- CsCoF4 in P4/mmm: PBE density 4.28 g/cm^3, energy relative to competing phases 23 meV atom⁻¹, crystal binding energy relative to isolated atoms 3.91 eV per atom
- AgNbSe2 in P63mc: r2SCAN+D4 density 7.27 g/cm^3, energy relative to competing phases 68 meV atom⁻¹
- Rb2NaOsO6 in Imm2: r2SCAN density 5.18 g/cm^3, crystal binding energy relative to isolated atoms 4.19 eV per atom
- intermetallic La2GdNi6 in P-3m1, trigonal: r2SCAN density 9.13 g/cm^3, energy relative to competing phases 16 meV atom⁻¹, crystal binding energy relative to isolated atoms 4.70 eV per atom, total DOS at the Fermi energy 0.47 per eV per atom
- lithium indium sulfide Li5InS4 in I222, orthorhombic: r2SCAN density 2.35 g/cm^3, energy relative to competing phases 49 meV atom⁻¹, crystal binding energy relative to isolated atoms 3.52 eV per atom
- KMnO2 in Pmc21: r2SCAN+U density 3.78 g/cm^3
- sulvanite-type Cu3TaS4 in P-43m: r2SCAN+rVV10 density 5.13 g/cm^3, energy relative to competing phases -39 meV atom⁻¹, crystal binding energy relative to isolated atoms 4.83 eV per atom
- chromium tantalum fluoride CrTaF8 in C2/c, monoclinic: r2SCAN+U density 3.91 g/cm^3, energy relative to competing phases 65 meV atom⁻¹